formula & symmetry & system & method & remark & result \\
\hline
hydroxylated α-cristobalite SiO$_{2}$(101) (4.9 OH/nm², single silanols) & - & etch step (*O)3HfF + HF(g) → (*O)2HfF2···*OH (HF adding across the Hf-O back bond; Hf in place of the reacting Si atom), 1.63 nm² cell & transition-state theory on HSE06-D3(BJ)//r²SCAN+rVV10 with a ωB97M-V cluster correction & r2SCAN+rVV10 missed its lab check on barriers; a lower path may exist & log10 of the rate of crossing the barrier in s⁻¹ (from the gas at 1 Torr, per free site, 600 °C) 4.7; log10 of the rate constant of crossing the barrier in s⁻¹ (from the adsorbed state, 25 °C) 5.1; log10 of the rate constant of crossing the barrier in s⁻¹ (from the adsorbed state, 250 °C) 8.5; log10 of the rate constant of crossing the barrier in s⁻¹ (from the adsorbed state, 600 °C) 10.4 \\
gaseous Mo(allyl)3 & - & name: tris(allyl)molybdenum & B2GP-PLYP-D3(BJ)//ωB97X-D3(BJ) & not checked against measurements; a ground state's spin is unsure & adiabatic ionization energy 6.21 eV \\
polar orthorhombic (Pca21) ZrO2 with C on 3.12% of the cation sites & - & stress-free, one quasi-random Zr31CO64 cell, single domain, axis 1 the long one and 3 along the polarization as counted from fluorite & r²SCAN+rVV10 & - & clamped-ion piezoelectric constant e33 0.62 C/m²; internal-strain part of the piezoelectric constant e33 -1.88 C/m²; clamped-ion elastic constant C33 433 GPa \\
CH$_{3}$C(CH$_{2}$)NC(CH$_{2}$)N(ads) on NiSi(111) with Ni/Si termination & - & - & rev-vdW-DF2 & - & shortest bond from adsorbate C to surface Si 1.93 Å; shortest bond from adsorbate N to surface Si 1.76 Å; shortest bond from adsorbate N to surface Ni 1.94 Å; longest C-C bond length within the adsorbate 1.54 Å; longest C-N bond length within the adsorbate 1.50 Å \\
a-TiO$_{2}$ (4.1 OH/nm²) & - & reaction [C4H9S]* + MoO2Cl2 → Cl* + [C4H9S]MoO2Cl at a full inhibitor layer of butanethiol (bound by BuSH + OH* → C4H9S* + H2O; 2.7 per nm²), less one molecule per cell,, 1.46 nm² cell, gas at 10 Pa & transition-state theory on ωB97M-V//r²SCAN+rVV10 & not checked against measurements; no saddle was found; one patch of a glass that a learned potential made; the products lie above the transition state; with estimated vibrations & log10 of the reaction probability per collision (400 °C) 0.0 \\
aqueous species MoO(OH)$_{4}$⁻ & - & distorted square pyramidal, doublet & ωB97M-V/SMD//B3LYP-D4 with no outer waters & - & HOMO energy -8.489 eV; LUMO energy (may be a diffuse state) 0.633 eV; continuum solvation energy -274.1 kJ/mol; dipole moment (about the center of mass) 1.46 D \\
CuAl$_{2}$ & I4/mcm, No. 140 & Pt$_{\mathrm{Cu}}$ & r²SCAN & - & relaxation volume (192-site supercell) 5.8 Å³; distance from the defect atom to the nearest Cu atom 2.50 Å; Bader charge of the Pt defect atom -3.88 e \\
dissociation of adsorbed SiN into adsorbed N and adsorbed Si on the Si-terminated Mo$_{3}$Si(110) surface & - & - & harmonic transition-state theory on optB88-vdW//rev-vdW-DF2 & the same calculation in rev-vdW-DF2 missed its lab check on barriers & log10 of the forward rate constant in s⁻¹ (200 °C) 4.1; log10 of the forward rate constant in s⁻¹ (300 °C) 5.6; log10 of the forward rate constant in s⁻¹ (400 °C) 6.7; log10 of the backward rate constant in s⁻¹ (300 °C, per site at unit coverages) 9.0 \\
solution-phase equilibrium C$_{6}$H$_{8}$O$_{7}$ + [Hf(OH)$_{2}$(H$_{2}$O)$_{6}$]²⁺ ⇌ [Hf(C$_{6}$H$_{6}$O$_{7}$)(H$_{2}$O)$_{5}$]²⁺ + 3 H$_{2}$O (solvent: water) & - & ligand, in any protonation state: citrate & LC-ωPBE-D3(BJ)/SMD//B3LYP-D4 with no outer waters & not checked against measurements, and ωB97M-V/SMD's mean absolute error on binding constants is 8.1 log units & log10 of the equilibrium constant at 25 °C 13.3 \\
gas-phase formation of SiClF$_{3}$ and Al(CH$_{3}$)$_{2}$F from SiF$_{4}$ and Al(CH$_{3}$)$_{2}$Cl via ligand exchange & - & - & PBE0-D3(BJ)//ωB97X-D3(BJ) & not checked against measurements & reaction enthalpy at 298 K 31.4 kJ/mol \\
HfSiO$_{4}$ & I4$_{1}$/amd, No. 141 & v$_{\mathrm{Hf}}$, charge -4 & r²SCAN & - & Bader charge of O (mean over 4 atoms 2.2 Å from the defect's centre) -1.44 e; Bader charge of O (mean over 4 atoms 2.5 Å from the defect's centre) -1.45 e; Bader charge of Si (mean over 2 atoms 3.0 Å from the defect's centre) 3.19 e; Bader charge of Hf (mean over 4 atoms 3.5 Å from the defect's centre) 2.71 e; Bader charge of Si (mean over 2 atoms 3.6 Å from the defect's centre) 3.17 e \\
gaseous CrF & - & name: chromium monofluoride & ωB97M-V without VV10//ωB97X-D3(BJ) & not checked against measurements & mean static electronic polarizability 7.51 Å³ \\